Computed values

[DFT-PBEsol] ordered Ta0.5Nb0.5Co2 (F-43m), neutral vacant Co site, 24-atom cell (remark: doubtful): net magnetic moment of the simulation cell (spin only) = 0.009 Bohr magnetons, maximum atom-resolved spin moment = 0.013 Bohr magnetons
[DFT-PBEsol] Pb2FeNbO6 (Pmm2), N substituting for O (next to 2 Nb), 8.33% N (remark: not the ground state; doubtful: the moment doesn't fit the electron count, so bands are partly filled on this k-mesh): net magnetic moment of the simulation cell (spin only) = 8.198 Bohr magnetons, maximum atom-resolved spin moment = 3.101 Bohr magnetons
[SCAN] wurtzite MgTe (P63mc), neutral interstitial Li atom, 36-atom cell: net magnetic moment of the simulation cell (spin only) = 0.957 Bohr magnetons, maximum atom-resolved spin moment = 0.077 Bohr magnetons
[DFT-PBEsol] LiMnO2 (Fddd), neutral interstitial H atom, 32-atom cell: net magnetic moment of the simulation cell (spin only) = 1 Bohr magnetons, maximum atom-resolved spin moment = 4.143 Bohr magnetons
[DFT-PBE] zinc blende AlP (F-43m), neutral vacant Al site, 32-atom cell (remark: doubtful: the moment doesn't fit the electron count, so bands are partly filled on this k-mesh): net magnetic moment of the simulation cell (spin only) = 1.891 Bohr magnetons, maximum atom-resolved spin moment = 0.102 Bohr magnetons
[DFT-PBE] MgZnW2O8 (P2), neutral W vacancy (site 1 of 2), 24-atom cell (remark: doubtful: the moment doesn't fit the electron count, so bands are partly filled on this k-mesh): net magnetic moment of the simulation cell (spin only) = 3.454 Bohr magnetons, maximum atom-resolved spin moment = 0.917 Bohr magnetons
[DFT-PBE] MgSbF5 (P21/c), substitutional Fe impurity at the Mg site, 1 in 4: net magnetic moment of the simulation cell (spin only) = 4 Bohr magnetons, maximum atom-resolved spin moment = 3.647 Bohr magnetons
[DFT-PBEsol] Li2SiO3 (Cmc21), neutral Li antisite on the Si site, 36-atom cell: net magnetic moment of the simulation cell (spin only) = 3 Bohr magnetons, maximum atom-resolved spin moment = 0.861 Bohr magnetons
[r²SCAN+D4] BeZn2S3 (P3m1), substitutional In impurity at the Zn site (site 2 of 2), 25% In (remark: doubtful: the moment doesn't fit the electron count, so bands are partly filled on this k-mesh): net magnetic moment of the simulation cell (spin only) = 0.812 Bohr magnetons, maximum atom-resolved spin moment = 0.190 Bohr magnetons
[DFT-PBEsol] Cd2HgSeTe2 (P3m1), substitutional Mn impurity at the Cd site (next to 1 Se and 3 Te), 1 in 8 (remark: doubtful: the moment doesn't fit the electron count, so bands are partly filled on this k-mesh): net magnetic moment of the simulation cell (spin only) = 4.89 Bohr magnetons, maximum atom-resolved spin moment = 4.109 Bohr magnetons
[DFT (r2SCAN)] α-NaH2N, neutral native N interstitial, 32-atom cell: net magnetic moment of the simulation cell (spin only) = 1 Bohr magnetons, maximum atom-resolved spin moment = 0.350 Bohr magnetons
[PBEsol+U] ilmenite-type MnNiO3, substitutional Mg impurity at the Mn site, 25% Mg (remark: not the ground state): net magnetic moment of the simulation cell (spin only) = 15 Bohr magnetons, maximum atom-resolved spin moment = 3.205 Bohr magnetons
[DFT-PBEsol] MnHg2S3 (I-4m2), substitutional Se impurity at the S site (next to 2 Hg and 2 Mn), 1 in 12: net magnetic moment of the simulation cell (spin only) = 0.000 Bohr magnetons, maximum atom-resolved spin moment = 3.802 Bohr magnetons
[DFT-PBE] YSi2TaO8 (I-4m2), neutral vacant Si site (site 2 of 2), 36-atom cell: net magnetic moment of the simulation cell (spin only) = 4 Bohr magnetons, maximum atom-resolved spin moment = 0.425 Bohr magnetons
[DFT (LDA)] Ba2PbSnO6 (C2/m), neutral vacant Ba site, 30-atom cell: net magnetic moment of the simulation cell (spin only) = 2 Bohr magnetons, maximum atom-resolved spin moment = 0.149 Bohr magnetons
[DFT-PBEsol] ordered Ge0.25Si0.75 (P3m1), substitutional P impurity at the Ge site (site 3 of 3), 1 in 9 (remark: doubtful): net magnetic moment of the simulation cell (spin only) = 0.421 Bohr magnetons, maximum atom-resolved spin moment = 0.020 Bohr magnetons